Task: estimate the DFT-PBEsol result for a Fe substitutional on Ge in Sr₃Ga₃Ge₂TaO₁₄ (P321, no. 150) (site fraction 1/4).
Answer: net spin magnetization integrated over the cell 4 μB and highest spin magnetic moment among all atomic sites 2.763 μB

Task: estimate the DFT-PBEsol result for an Al substitutional on Si in ordered MgSn₀.₅Si₀.₅N₂ (I4̄, no. 82) (-1.5% biaxial strain in the (001) plane, 1/4 doping).
Answer: net spin magnetization integrated over the cell 1 μB and highest spin magnetic moment among all atomic sites 0.100 μB